Simulation summary

DFT-PBEsol run on Na2O (Fm-3m) finished: computed lowest direct bandgap = 1.952 eV
hybrid DFT (HSE06) run on LaCuSnS3 (Ama2) finished: computed lowest direct bandgap = 2.281 eV
hybrid DFT (HSE06) run on CdIn2HfO6 (R3, No. 146) finished: computed band gap = 3.4 eV
DFT-PBEsol run on Cu2GaBTe2Se2 (C2, No. 5) (remark: doubtful) finished: orientationally averaged electronic relative permittivity εr,∞ = 12.36, n∞ (orientational average) = 3.516
DFT-PBEsol run on SrAs2Sc2O7 (R32, No. 155) finished: elastic stiffness c13 = 29.74 GPa, elastic stiffness c33 = 50.28 GPa, elastic stiffness c44 = 6.73 GPa, ν_VRH = 0.382, longitudinal sound velocity vl (polycrystalline) = 4.382 km s⁻¹, S-wave velocity of the polycrystalline material = 1.916 km s⁻¹
PET-OMAD-S (machine-learned potential) run on zirconium orthogermanate (I4_1/amd, No. 141) finished: bulk modulus = 198 GPa [expt.: ZrGeO4 (I41/a): bulk modulus 238 GPa]
DFT-PBEsol run on Mg2CdZnS4 (P-4m2, No. 115) finished: bulk modulus = 63 GPa
vdW-DF3-opt1 run on MgAg2TiS4 (I-42m, No. 121) finished: hole conductivity effective mass (directional harmonic mean) = 2.138 m_e
DFT-PBEsol run on Ca4Au2SbP (P2/m, No. 10) finished: volume per atom = 23 A^3/atom
PBE0 run on Cd2Zn3S4Se (I-4m2, No. 119), same cell size and shape as Mg2Zn3S4Se finished: computed lowest direct bandgap = 3.117 eV
PET-OMAD-S+D3(BJ) (machine-learned potential) run on Ba2CuAgCd2S5 (Cm, No. 8) finished: isotropic shear modulus μ (Hill approximation) = 23.66 GPa, isotropic Young's modulus in the Voigt–Reuss–Hill (VRH) scheme = 61.83 GPa, maximum zone-centre vibrational frequency of the computational cell = 312.1 1/cm, alloy formation enthalpy from the C2/m parent compounds Ba2Cu2Cd2S5 and Ba2Ag2Cd2S5 = -0.244 meV atom⁻¹, ν_VRH = 0.307, longitudinal sound velocity vl (polycrystalline) = 3.820 km s⁻¹
PET-OMat-S (machine-learned potential) run on CoCu5 (Cmmm, No. 65) finished: isotropic shear modulus μ (Hill approximation) = 53.76 GPa, isotropic Young's modulus in the Voigt–Reuss–Hill (VRH) scheme = 143.9 GPa, ν_VRH = 0.339, longitudinal sound velocity vl (polycrystalline) = 4.961 km s⁻¹, S-wave velocity of the polycrystalline material = 2.451 km s⁻¹, Debye temperature derived from elastic moduli = 361.4 K
HSEsol+SOC run on L12 Cu3Al (Pm-3m, No. 221) finished: volume per atom = 12 A^3/atom
TM run on Pb5SSe2Te2 (I4mm) finished: formation enthalpy = -0.5 eV atom⁻¹
hybrid DFT (HSE06) run on Ag2LaSi2 (P4/mmm, No. 123) finished: formation enthalpy = -0.4 eV atom⁻¹
CAM-B3LYP+SOC run on Ge5S2Se3 (I4/mmm, No. 139) (remark: doubtful: this method may have relaxed the cell to another structure than the given one) finished: computed lowest direct bandgap = 2.995 eV
hybrid DFT (HSE06) run on Ca4PCl5 (C2/m) (remark: without LO-TO splitting) finished: top zone-centre optical mode = 296 1/cm
PBEsol+DMFT run on L12 FePd3, +4.5% biaxial strain parallel to (110), zero out-of-plane strain finished: largest persistent d-electron local moment in the paramagnet = 3.076 Bohr magnetons, max. instantaneous d moment = 3.163 Bohr magnetons
PBEsol+DMFT run on LiSrCuCl5F (P1, No. 1) finished: largest persistent d-electron local moment in the paramagnet = 0.743 Bohr magnetons, max. instantaneous d moment = 0.992 Bohr magnetons
MACE-MPA-0 (machine-learned potential) run on CsLiMgS2 (C2/m, No. 12) finished: bulk modulus = 23 GPa
hybrid DFT (HSE06) run on ScZnCoGa (F-43m, No. 216) finished: bulk modulus = 123 GPa
hybrid DFT (HSE06) run on Ba4Tl3InAs4 (Cm, No. 8) finished: computed lowest direct bandgap = 1.346 eV, hole conductivity effective mass (directional harmonic mean) = 0.444 m_e
DFT (LDA) run on SnTiO3 (P2_1/m, No. 11) (remark: doubtful: it includes the strain energy of another functional's geometry) finished: formation enthalpy = -2.6 eV atom⁻¹
DFT-PBEsol run on Ti2Cu2InGa (P-6m2, No. 187) finished: formation enthalpy = -0.2 eV atom⁻¹